{"compound": "Na2Pd2In", "space_group": "C2/c", "system": "spin polarisation off", "method": "r2SCAN", "energy of formation [eV/atom]": -0.27}
{"compound": "LuYB4", "space_group": "P6/mmm", "method": "r2SCAN", "energy of formation [eV/atom]": -0.70}
{"compound": "C14 Laves phase ThTc2", "method": "r2SCAN", "energy of formation [eV/atom]": -0.13}
{"compound": "Fe3GeTe", "space_group": "P-6m2", "method": "r2SCAN", "energy of formation [eV/atom]": 0.06}
{"compound": "BaFeSi", "space_group": "P4/nmm", "system": "spin polarisation off", "method": "r2SCAN+rVV10", "energy of formation [eV/atom]": -0.16}
{"compound": "CaSnO2(OH)2", "space_group": "P21/c", "method": "PBE", "energy of formation [eV/atom]": -1.78}
{"compound": "TiO2", "space_group": "C2/m", "method": "r2SCAN", "energy of formation [eV/atom]": -3.30, "lab value": "TiO2 (phase not stated): formation enthalpy -944 kJ/mol (298 K)"}
{"compound": "BaCrO3", "space_group": "I4/mcm", "method": "r2SCAN", "energy of formation [eV/atom]": -2.58}
{"compound": "LiCoFeF6", "space_group": "P312", "method": "r2SCAN+U", "energy of formation [eV/atom]": -2.64}
{"compound": "Rh2SbTe2", "space_group": "C2/m", "method": "r2SCAN+rVV10", "energy of formation [eV/atom]": -0.45}
{"compound": "LaPtGe", "space_group": "R32", "method": "r2SCAN", "energy of formation [eV/atom]": -1.19}
{"compound": "InTaO3", "space_group": "R-3", "method": "r2SCAN", "energy of formation [eV/atom]": -2.43}